Calculations on iodine replacing sulfur (site 1 of 6) in trigonal WVS₃Se (#156) (substituted fraction x = 1/18) with BEEF-vdW yield a substitutional energy of 1.92 eV. Calculations on scandium replacing tantalum in cubic TaCo₂Al (#225) (substituted fraction x = 1/8) with PBEsol yield a substitutional energy of -0.56 eV. Calculations on W substituting for Hf in HfCoGe2 (P4/nmm) (1 in 8) with r²SCAN+SOC yield a substitutional energy of 2.62 eV. With vdW-DF, we obtain for rhenium replacing tin in tetragonal Cu₂ZnSnSe₄ (#121) (substituted fraction x = 1/5) (remark: doubtful: it includes the strain energy of another functional's geometry) a substitutional energy of 2.58 eV. Calculations on hafnium replacing titanium in tetragonal Pb₂TiNbO₆ (#123) (substituted fraction x = 1/4) with PET-OMat-S (machine-learned potential) yield a substitutional energy of -1.07 eV. With HSE06, we obtain for niobium replacing molybdenum (site 3 of 4) in triclinic TaMo₃ (#2) (substituted fraction x = 1/24) (remark: doubtful: it includes the strain energy of another functional's geometry) a substitutional energy of 0.10 eV. With PET-OMat-S (machine-learned potential), we obtain for Sb substituting for Sn (site 2 of 3) in Sn3Ge4Si3 (Imm2) (1 in 9) a substitutional energy of 0.40 eV. Calculations on arsenic replacing silicon in trigonal LaGa₂Si₂ (#164) (substituted fraction x = 1/18) with PBEsol yield a substitutional energy of -0.63 eV. Calculations on silicon replacing antimony in orthorhombic CaPtSb (#62) (substituted fraction x = 1/8) with r2SCAN yield a substitutional energy of 0.13 eV. With PBEsol, we obtain for bismuth replacing antimony (site 4 of 4) in orthorhombic Ga₅AlAs₂Sb₄ (#25) (substituted fraction x = 1/8) a substitutional energy of 0.50 eV. Calculations on tellurium replacing arsenic (site 1 of 2) in triclinic Sc₆P₂As₃Sb (#2) (substituted fraction x = 1/9) with r2SCAN yield a substitutional energy of 0.47 eV. With PET-OMat-S (machine-learned potential), we obtain for gallium replacing indium in hexagonal Ag₅In (#189) (substituted fraction x = 1/6) a substitutional energy of 0.18 eV.